DFT results

Compound	System	Method	Remark	Core-level Ti 2p3/2 binding-energy shift (relative to the substrate's own line) [eV]
TiO2(001) (anatase, hydroxylated, terminal OH at 4.7 nm⁻²)	surface Ti atom (bonded to 5 O, and to O of the adsorbate; 1.5 Å below the adsorbate-free surface's top heavy atom) beside the adsorbed product of the step O-H* + MoO2Cl2 → O-MoO2Cl* + HCl, coverage 0.78 per nm²	HSE06 ΔSCF on r2SCAN+rVV10 geometries	its lab check passed, but had no case like this; the real surface's full reconstruction is left out; the product may have lower forms; less sure for a transition metal in a compound	-0.04